Task: estimate the r²SCAN molecular dynamics result for the Si PKA in silicon [Fd-3m, #227] (E_PKA = 18.8 eV, one run, T = 0 K, 144 atoms, CN = 4 (Si), initial velocity along [-0.49 -1 -0.87], 56° off the PKA→bonded neighbor vector, impact parameter b = 1.4 Å to Si 3.6 Å ahead).
Answer: potential energy increase ΔU with respect to the ideal lattice after 37.6 fs 9.79 eV, potential energy increase ΔU with respect to the ideal lattice after 55.45 fs 10.34 eV, potential energy increase ΔU with respect to the ideal lattice after 81.89 fs 13.70 eV and potential energy increase ΔU with respect to the ideal lattice after 122.86 fs 14.02 eV

Q: What does r²SCAN give for a recoiling O atom in MgO [Fm-3m] (bonded to 6 Mg, 184-atom cell at 0 K, kicked about 3° off [111], 53° from pointing at a bonded neighbour, on a line that passes 0.2 Å from the Mg atom 3.6 Å ahead, one trajectory after a recoil of 67.5 eV) (remark: not checked against measurements)?
A: The excess potential energy ΔE_pot over the pristine lattice at the trajectory's highest-energy snapshot is 47.62 eV.